First-principles data

Formula  Symmetry  Method  Result
cubic Bi1 Er1 Pt1  No. 216  r2SCAN meta-GGA  second-order elastic constant C11 163 GPa; second-order elastic constant C12 71.3 GPa; second-order elastic constant C44 48.7 GPa
orthorhombic Ga4 Pd1 Sr1  No. 63  r2SCAN meta-GGA  second-order elastic constant C44 32.1 GPa; second-order elastic constant C55 49.7 GPa; second-order elastic constant C66 31.4 GPa